Computed values

rhombohedral SrEuAsBr [#160] by r2SCAN+rVV10 => μ_Eu 6.85 μ_B, μ_As -0.06 μ_B
tetragonal ScCuAu [#107] by r2SCAN meta-GGA => intraband plasma frequency 4.60 eV, RMS Fermi velocity 6.36 ×10⁵ m/s, product of resistivity and mean free path 15.5 ×10⁻¹⁶ Ω m², ωp,min 4.17 eV, maximum plasma energy ħω_p 4.80 eV, figure of merit ρλ along the optimal transport axis 14.9 ×10⁻¹⁶ Ω m²